Crystal, Space group, Case, Functional, Remark, Result
Nb2Ru, P-3m1, on the lattice of Hf2Ru, r2SCAN+rVV10, -, density of states within about 0.2 eV of the Fermi level 0.444 states/eV per atom
NbVW, P4/nmm, -, BLYP, -, density of states within about 0.2 eV of the Fermi level 1.060 states/eV per atom
PdFeOTe, P4/nmm, uniaxially strained by -1.5% along [110], HSE, doubtful: it relaxed to a cell whose proportions differ from the given one's by over 8%, "density of states within about 0.2 eV of the Fermi level 0.278 states/eV per atom; spin polarisation near the Fermi level -2.35 %; largest spin moment on one atom 3.786 μB; energy relative to the unstrained cell 2.874 meV/atom; uniaxial stress, positive in tension -3.636 GPa"
LaNb2Ru3, P4/mmm, -, LDA (VWN), -, density of states within about 0.2 eV of the Fermi level 0.688 states/eV per atom